With r²SCAN, we obtain for an O atom (bonded to 2 In and 1 Ga; 3.05 Å from the defect) at an O vacancy (charge 0; the missing O was bonded to 2 In and 1 Ga; nearest metals In at 1.7 Å, In at 1.7 Å, Ga at 2.6 Å, Ga at 3.1 Å and Ga at 3.3 Å) in amorphous In-Ga oxide (In:Ga = 2:1) (remark: not checked against measurements; a learned potential made the glass; it may ionize in a larger cell; with the core hole its sign may differ) an initial-state O 1s core-level binding energy shift relative to the O average in the defect-free film of -0.34 eV and an initial-state chemical shift of the O 1s XPS binding energy from the same atom's defect-free value of 0.01 eV. Calculations on H2 adsorbed on amorphous SiO2 with 4.1 OH per nm², carrying the product of O-H* + MoCp2H2 → O-MoH(C5H5)2* + H2 (simulation cell cross-section 1.45 nm²) with transition-state theory on rev-vdW-DF2//r2SCAN+rVV10 (remark: not checked against measurements; one patch of a glass that a learned potential made; the precursor's own reaction is doubtful; the slab has a lower form) yield an Arrhenius desorption activation energy of the intact molecule at 250 °C of 0.05 eV, a decadic logarithm of the molecular desorption rate constant in s⁻¹ at 150 °C of 12.5, a decadic logarithm of the molecular desorption rate constant in s⁻¹ at 250 °C of 12.6, a decadic logarithm of the molecular desorption rate constant in s⁻¹ at 350 °C of 12.7 and a decadic logarithm of the molecular desorption rate constant in s⁻¹ at 450 °C of 12.7. With rev-vdW-DF2, we obtain for (2,4-dimethylpentadienyl)(ethylcyclopentadienyl)ruthenium adsorbed on bare θ-TaN(0001), ending in Ta (coverage 1.12 per nm², intact) (remark: partly dissociated, with a bond stretched by over 18%; the surface is metastable, as it has a lower form; at best metastable, as a reacted form is lower in r2SCAN+rVV10) a shortest interfacial Ru-Ta bond, adsorbate Ru to substrate Ta of 2.70 angstrom. Calculations on an isolated slab with 6 metal-atom layers built from bulk ferroelectric Pca21 ZrO2 in the (001) orientation (c as the polar axis, 1×2 supercell of area 53 Å², positive and negative faces capped with 2 OH⁻ and 2 H⁺ respectively, 1 Zr replaced by Si in the cation layer nearest the negative face) with r2SCAN+rVV10 (remark: not checked against measurements) yield a solution energy with α-cristobalite consumed and monoclinic ZrO2 released of -0.719 eV per Si. Calculations on the reaction O-[C3H9Si]* + GaCl3 → O-GaCl2* + [C3H9Si]Cl at a full inhibitor layer of (dimethylamino)trimethylsilane (bound by SiMe3(NMe2) + H* → SiC3H9* + C2H7N; 2.7 per nm²), less one molecule per cell, on a-Al2O3 (7.2 OH/nm²) (1.11 nm² surface unit cell, gas-phase pressure of 10 Pa) with transition-state theory on r2SCAN+rVV10 (remark: not checked against measurements; one patch of a glass that a learned potential made; the slab has a lower form; with estimated vibrations) yield a lg(r_net / s⁻¹) per site, competing pathways excluded, T = 150 °C of -11.6, a lg(r_net / s⁻¹) per site, competing pathways excluded, T = 250 °C of -6.9 and a lg(r_net / s⁻¹) per site, competing pathways excluded, T = 350 °C of -3.7. Calculations on the etch step *MoOF2 + *F → MoOF3(g) (the Mo is an adatom, and takes F from the terrace) on Mo(110) with a terrace F coverage of 0.9 nm⁻² (1.12 nm^2 surface supercell) with rev-vdW-DF2//r2SCAN+rVV10 (remark: not checked against measurements; a structure isn't fully relaxed) yield an energy barrier of the back reaction from the adsorbed products of 0.13 eV. With r2SCAN+rVV10 with PBEsol's Born charges and ε∞, we obtain for Na/F co-doped SrTiO3 perovskite (1 Na replacing Sr and 1 F replacing O per 4 f.u.) (Cm symmetry, lowest in energy of the configurations tested, zero-stress cell, axes a_pc ≤ b_pc ≤ c_pc, single domain at constant strain and 0 K) (remark: this method missed its lab check; functionals disagree over twofold along one direction; the cell is polar, so this may be a frozen ferroelectric's response; omits the quantum motion that keeps real SrTiO3 non-polar) an average static dielectric constant of 108, an ε_s along a of 77.0, a static permittivity ε_b of 190 and a c-axis static κ of 55.9. With r2SCAN-D4//ωB97X-D3(BJ), we obtain for the gas-phase ion-pair formation e⁻ + SrMe → Sr⁺ + CH3⁻ + e⁻ (remark: not checked against measurements) a thermochemical reaction threshold ΔE(0 K) of 7.16 eV.